Calculated properties

r²SCAN+rVV10 gives 1L PbSnSeTe (SnS-type, top Sn/Te, bottom Pb/Se) (with no polar displacement, on its own relaxed lattice) (remark: not checked against measurements) a relative energy E_rel with the polar configuration as reference of 1.52 meV per 4-atom cell. r2SCAN meta-GGA gives a single GeS sheet adopting the SnS crystal structure (at +4% strain along the zigzag axis with the other axis held, in a form that is relaxed from a start with the two planes slid opposite ways, and the metals close together between the chalcogens, on the polar form's lattice) (remark: not checked against measurements) a relative energy E_rel with the polar configuration as reference of 15.76 meV per 4-atom cell. GGA-PBEsol predicts that a single SnTe sheet adopting the SnS crystal structure (at +2% strain along the armchair axis with the other axis held, in a form that is relaxed from a start with the two planes slid opposite ways, and the metals close together between the chalcogens, on the polar form's lattice) (remark: not checked against measurements) has a relative energy E_rel with the polar configuration as reference of 220.74 meV per 4-atom cell. r²SCAN+rVV10 predicts that an SnS-type monolayer of Si2SeTe (Si and Se above, Si and Te below) (in a form with the polar displacement along the diagonal, on its own relaxed lattice) (remark: not checked against measurements; the gap closes away from the polar form, so it's sensitive to the k-mesh) has a relative energy E_rel with the polar configuration as reference of 69.01 meV per 4-atom cell. DFT-LDA predicts that 1L SnSiSeTe (SnS-type, top Si/Te, bottom Sn/Se) (undisplaced configuration, polar-phase lattice constants) (remark: not checked against measurements; the gap closes, so it's sensitive to the k-mesh) has a relative energy E_rel with the polar configuration as reference of 13.93 meV per 4-atom cell. GGA-PBEsol gives single-layer SnS-type SnGeTe2 with upper Ge/Te and lower Sn/Te atoms (with no polar displacement, on its own relaxed lattice) (remark: not checked against measurements) a relative energy E_rel with the polar configuration as reference of 18.63 meV per 4-atom cell. GGA-PBEsol predicts that 1L SnGeSeTe (SnS-type, top Ge/Te, bottom Sn/Se) (polar displacement along the zigzag axis, polar-form lattice) (remark: not checked against measurements) has a relative energy E_rel with the polar configuration as reference of 1.71 meV per 4-atom cell. r2SCAN meta-GGA gives 1L SiGeSeTe (SnS-type, top Si/Te, bottom Ge/Se) (in a form that is relaxed from a start with the two planes slid opposite ways, and the metals close together between the chalcogens, on the polar form's lattice) (remark: not checked against measurements; the gap closes away from the polar form, so it's sensitive to the k-mesh) a relative energy E_rel with the polar configuration as reference of -372.29 meV per 4-atom cell. DFT-LDA gives single-layer SnS-type SiGeS2 with upper Si/S and lower Ge/S atoms (with no polar displacement, on its own relaxed lattice) (remark: not checked against measurements; the gap closes away from the polar form, so it's sensitive to the k-mesh) a relative energy E_rel with the polar configuration as reference of 93.46 meV per 4-atom cell. r2SCAN meta-GGA predicts that 1L SnSiSSe (SnS-type, top Si/Se, bottom Sn/S) (in a form with the cell's two metals shifted opposite ways, on the polar form's lattice) (remark: not checked against measurements; the gap closes away from the polar form, so it's sensitive to the k-mesh) has a relative energy E_rel with the polar configuration as reference of 245.15 meV per 4-atom cell. GGA-PBEsol predicts that an SnS-type monolayer of SnSe (at +1% biaxial strain, in a form that is relaxed from a start with the two planes slid opposite ways, and the metals close together between the chalcogens, on the polar form's lattice) (remark: not checked against measurements) has a relative energy E_rel with the polar configuration as reference of 320.42 meV per 4-atom cell. r²SCAN+rVV10 gives single-layer SnS-type SnSiSe2 with upper Si/Se and lower Sn/Se atoms (in a form that is relaxed from a start with the two planes slid opposite ways, and the metals close together between the chalcogens, on the polar form's lattice) (remark: not checked against measurements; the gap closes away from the polar form, so it's sensitive to the k-mesh) a relative energy E_rel with the polar configuration as reference of -316.48 meV per 4-atom cell. r²SCAN+rVV10 gives single-layer SnS-type SiGeSe2 with upper Si/Se and lower Ge/Se atoms (polar distortion along the in-plane diagonal, lattice fully optimized) (remark: not checked against measurements; the gap closes away from the polar form, so it's sensitive to the k-mesh) a relative energy E_rel with the polar configuration as reference of 131.67 meV per 4-atom cell. r2SCAN meta-GGA gives single-layer SnS-type PbGeS2 with upper Ge/S and lower Pb/S atoms (undisplaced configuration, polar-phase lattice constants) (remark: not checked against measurements) a relative energy E_rel with the polar configuration as reference of 344.02 meV per 4-atom cell.